First-principles data

Formula  Space group  Theory  Vibrational free energy (50 K) [meV/atom]  Vibrational free energy (100 K) [meV/atom]  Vibrational free energy (200 K) [meV/atom]  Vibrational free energy (298 K) [meV/atom]  Vibrational free energy (600 K) [meV/atom]  Vibrational free energy (1000 K) [meV/atom]
La3V2N6  I4/mmm  DFT (r2SCAN)  61  59  49  31  -61  -239